Simulation summary

crystal & symmetry & method & direct-transition absorption onset at α = 1 × 10⁴ cm⁻¹ [eV] & theoretical E$_{onset}$ − E$_g$ [eV] & direct-transition absorption onset at α = 10 × 10⁴ cm⁻¹ [eV] & direct optical absorption coefficient α at λ = 589 nm [per μm] & ideal solar cell efficiency for a 0.5 μm thick absorber with direct absorption only [%] \\
\hline
C16H34N6O4S2 & P-1 & r²SCAN+rVV10 shifted to the HSE06 gap & 4.44 & 0.28 & 4.50 & 0.00 & 0.0 \\